Task: estimate the DFT (r2SCAN) result for the (201) facet of S1 Sc4 Se3 (Cmmm).
Answer: r2SCAN molecular adsorption energy of NH3 -0.93 eV

Q: What does DFT (r2SCAN) give for the (112) surface of La4Sb2O (I4/mmm)?
A: The r2SCAN molecular adsorption energy of NH3 is -0.87 eV.